Simulation summary

Y$_{3}$GaSi$_{3}$ [#44] was studied in r²SCAN, where its temperature coefficient of resistance (TCR) at 300 K equals 0.38 % per K, its specific electrical resistance at 77 K equals 4.2 μΩ-cm, its 8 nm wire resistivity at 300 K along the best of three axes equals 29 μΩ-cm, its 300 K current-weighted mean free path of conduction electrons equals 8.4 nm, its Drude relaxation time at 300 K equals 15 fs and its carrier thermal conductivity at 300 K according to the Wiedemann–Franz law equals 23 W/(m K).
ThRh$_{2}$ [#194] was studied in r²SCAN, where its temperature coefficient of resistance (TCR) at 300 K equals 0.34 % per K, its specific electrical resistance at 77 K equals 11 μΩ-cm, its 8 nm wire resistivity at 300 K along the best of three axes equals 80 μΩ-cm, its 300 K current-weighted mean free path of conduction electrons equals 11 nm, its Drude relaxation time at 300 K equals 16 fs and its carrier thermal conductivity at 300 K according to the Wiedemann–Franz law equals 15 W/(m K).